DFT results

Task: estimate the r²SCAN result for GaAl<sub>2</sub>N<sub>2</sub>P (space group P2<sub>1</sub>, No. 4).
Answer: compression modulus 154 GPa

Task: estimate the GGA-PBEsol result for Ta<sub>3</sub>Nb<sub>3</sub>As<sub>3</sub>SbP<sub>2</sub> (space group C2, No. 5).
Answer: compression modulus 182 GPa